InGaZnO$_{4}$ quenched into the amorphous state at 270 K ps⁻¹, O atom (neighbours Ga at 1.85 Å (which has 4 O), Ga at 1.85 Å (4 O), In at 2.26 Å (5 O); 2.37 Å from the defect) at an O vacancy (charge +2; the missing O was bonded to 2 Ga and 1 Zn; nearest metals Ga at 2.1 Å, Ga at 2.7 Å, Zn at 2.7 Å, Ga at 3.4 Å and Zn at 3.9 Å), 1 eV broadening, energy scale calibrated to ZnO's measured peak by r2SCAN with a full core hole (remark: such values missed their lab check; a learned potential made the glass) → O K-edge XANES onset energy at σ = 0.25 Mb 532.44 eV, spectral centroid E$_{c}$ of the oxygen K-edge absorption in the range 528 to 548 eV 538.57 eV, photon energy of the 1st of 2 absorption maxima at the oxygen K edge 534.0 eV, O K-edge XAS peak position (peak 2 of 2) 539.1 eV
amorphous In-Ga mixed oxide with a molar In-to-Ga ratio of 2:1, mean spectrum of 64 random O atoms, defect-free, 1 eV broadening, energy scale calibrated to ZnO's measured peak by LAK with a full core hole on r2SCAN geometries (remark: such values missed their lab check; a learned potential made the glass) → O K-edge XANES onset energy at σ = 0.25 Mb 531.82 eV, spectral centroid E$_{c}$ of the oxygen K-edge absorption in the range 528 to 548 eV 538.42 eV, photon energy of the 1st of 2 absorption maxima at the oxygen K edge 533.8 eV, O K-edge XAS peak position (peak 2 of 2) 538.3 eV